First-principles data

| formula | system | theory | remark | result |
|---|---|---|---|---|
| bare Si(100), with buckled dimers (p(2×2)) | surface Si atom (bonded to 3 Si, and to Ta of the adsorbate; 0.4 Å below the adsorbate-free surface's top heavy atom) beside intact adsorbed TaCl5, coverage 0.85 per nm² | r2SCAN+rVV10 | partly dissociated, with a bond stretched by over 18%; at best metastable, as a reacted form is lower | Si-Si bond length (min) 2.33 Å; Si-Si bond length (max) 2.36 Å; Si(surface)-Ta(adsorbate) bond distance 2.64 Å |
| bare C54-TiSi2(001) | surface Si atom (bonded to 2 Si and 4 Ti, and to Si of the adsorbate; 0.1 Å below the adsorbate-free surface's top heavy atom) beside intact adsorbed SiF4, coverage 0.64 per nm² | r2SCAN+rVV10 | the thin slab distorts; the surface is metastable, as it has a lower form; a bond of the surface opens | Si-Si bond length (min) 2.41 Å; Si-Si bond length (max) 2.55 Å; shortest Si–Ti bond length 2.57 Å; longest Si–Ti bond length 3.06 Å; bond length from surface Si to adsorbate Si 2.37 Å |